clean NiSi(010) slab (Miller indices referred to the Pnma cell with b shortest), surface Si atom (bonded to 2 Ni and 2 Si, and to O of the adsorbate; 0.4 Å above the adsorbate-free surface's top heavy atom) beside intact adsorbed NO, at a coverage of 0.89/nm² / r²SCAN+rVV10 (remark: the thin slab distorts; the surface is metastable, as it has a lower form; at best metastable, as a reacted form is lower) / minimum Si–Ni bond length 2.25 Å / largest bonded Si–Ni distance 2.36 Å / shortest Si–Si bond length 2.41 Å / largest bonded Si–Si distance 2.58 Å / distance from surface Si to the bonded O atom of the adsorbate 1.69 Å